low-cristobalite SiO2(101) surface with 4.9 F per 100 Å², etch step (*O)3SiF + FNO(g) → (*O)2SiF2 + *ONO (FNO breaking the Si-O back bond), simulation box with 1.63 nm² in-plane area by r²SCAN+rVV10 → ΔZPE‡ (relative to the adsorbed state) 0.01 eV, change in zero-point energy from the separated reactants to the transition state 0.03 eV, zero-point energy term in the adsorption energy of the pre-reaction complex 0.02 eV, change in zero-point energy from the separated reactants to the product 0.04 eV
Si0.5Ge0.5(100), with OH on each dimer's Si and H on its Ge, on alternate sides of the row, reaction O-H* + SiMe3(NMe2) → O-SiMe3* + HNMe2 (first ligand exchange), slab model with a 1.22 nm² lateral cell by r²SCAN+rVV10 (remark: one random arrangement of the alloy) → ΔZPE‡ (transition state minus adsorbed state) 0.05 eV, ZPE correction to the apparent activation barrier, measured from the separated reactants 0.05 eV, ZPE shift of the initial-state adsorption energy (before reaction) 0.00 eV, ZPE(separated products) − ZPE(separated reactants) 0.07 eV
otherwise saturated H/Si(110) surface, reaction SiH2CH3* + H* → SiH2* + CH4(g) (elimination from an adsorbed fragment; the group's CH3 leaves with the other site's H) at two bonded surface atoms (Si-SiH2CH3 and Si-H), simulation box cross-sectional area: 1.25 nm2 by r²SCAN+rVV10 → zero-point correction to the activation barrier -0.08 eV
otherwise H-covered Ge(001)-2×1, reaction SiH2Cl2(g) → SiHCl2* + H* (dissociative adsorption) at the two atoms of one dimer (bare Ge and bare Ge), 2.56 nm² cell by r²SCAN+rVV10 → ΔZPE‡ (transition state minus adsorbed state) -0.05 eV, ZPE correction to the apparent activation barrier, measured from the separated reactants -0.04 eV, ZPE shift of the initial-state adsorption energy (before reaction) 0.01 eV, zero-point vibrational energy (ZPVE) correction to the reaction energy of the product relative to the separated reactants 0.00 eV